Calculated properties

Formula & Case & Method & Remark & Result \\
\hline
amorphous indium hafnium zinc oxide (In:Hf:Zn = 3:1:2 in atomic ratio) with interstitial hydrogen & 145-atom sample no. 5 & r2SCAN + transition-state theory & a learned potential made the glass; the activation energy is too high, to judge by measurements on In-Ga-Zn oxides & E$_a$ from an Arrhenius fit of the defect diffusivity over 100–400 °C, charge state +1 1.30 eV; log10 of the diffusion pre-exponential factor D$_0$ in cm²/s, charge state +1, 100 to 400 °C -1.6 \\
H at an interstitial site of a-InGaSnZnO (In:Ga:Sn:Zn = 2:1:1:2) & 145-atom sample no. 1 & HSE06 (relaxed in HSE06) + transition-state theory with r2SCAN prefactors & a learned potential made the glass; the activation energy is too high, to judge by measurements on In-Ga-Zn oxides & E$_a$ from an Arrhenius fit of the defect diffusivity over 100–400 °C, charge state +1 1.35 eV; log10 of the diffusion pre-exponential factor D$_0$ in cm²/s, charge state +1, 100 to 400 °C -1.2 \\
amorphous indium gallium magnesium oxide (In:Ga:Mg = 1:1:1 in atomic ratio) with interstitial hydrogen & 154-atom sample no. 1 & HSE06 + transition-state theory with r2SCAN prefactors & a learned potential made the glass; the activation energy is too high, to judge by measurements on In-Ga-Zn oxides; corrected for the glass's own relaxation & E$_a$ from an Arrhenius fit of the defect diffusivity over 100–400 °C, charge state +1 1.33 eV; log10 of the diffusion pre-exponential factor D$_0$ in cm²/s, charge state +1, 100 to 400 °C -0.8 \\
an O vacancy in amorphous In-Ga-Zn oxide (In:Ga:Zn = 2:1:2) & 161-atom sample no. 1 & DD-PBE0 + transition-state theory with r2SCAN prefactors & a learned potential made the glass; not checked against measurements; corrected for the glass's own relaxation & E$_a$ from an Arrhenius fit of the defect diffusivity over 100–400 °C, charge state +2 1.57 eV; log10 of the diffusion pre-exponential factor D$_0$ in cm²/s, charge state +2, 100 to 400 °C 0.1 \\